DFT results

| Compound | Space group | Case | Method | Remark | Result |
|---|---|---|---|---|---|
| the aqueous cleavage of the Si-Ge bond of Si(GeH3)2(OH)-GeH3 (a cluster model of SiGe) by F⁻ with NH4⁺ | - | 3 further explicit waters, etchant at 1 mol/L, its parts already together, associative path | PBE0-D3(BJ)/SMD//B3LYP-D4 | this method missed its lab check; the change with temperature is unreliable; ωB97M-V's barriers for Ge and SiGe are far above those from measured etch rates | log10(k_Eyring/s⁻¹) per bond at 80 °C with 1 mol/L pre-associated etchant 3.7 |
| a bilayer of GaSe-type Ga2SSe (S-Ga-Ga-Se from the bottom) on ZrS2 in AbC AccA stacking | - | sites lettered from the bottom, anions in capitals, strained to a common lattice | rev-vdW-DF2 | not checked against measurements | Δφ (electrostatic potential in vacuum, above minus below) 288.9 mV; interlayer C-mode frequency (rigid-layer approximation) 17.1 cm^-1; rigid-layer compressional mode frequency 34.9 cm^-1 |
| amorphous In-Zn-O with In:Zn = 1:2 | - | O atom (neighbours Zn at 1.86 Å (which has 4 O), In at 2.04 Å (6 O), In at 2.17 Å (5 O); 2.55 Å from the defect) at interstitial H (charge -1; as H on metal; nearest metals In at 1.9 Å, In at 2.0 Å, Zn at 2.8 Å, In at 2.9 Å and Zn at 3.1 Å) | r2SCAN ΔSCF | not checked against measurements; a learned potential made the glass; usually not the lowest form at this charge; without the cell's charged background, about 0.2 eV higher per unit of positive charge | core-electron binding energy shift ΔCEBE of O 1s from the O mean in the defect-free film -0.53 eV |
| MoSi2 | I4/mmm | Fe on Si's site | DFT-r2SCAN | - | partial charge on iron from Bader analysis 0.36 e; atomic magnetic moment of iron 3.21 Bohr magnetons; V_rel 2.1 Å^3; d_min(Fe-Si) 2.55 angstrom; d_min(Fe-Mo) 2.65 angstrom |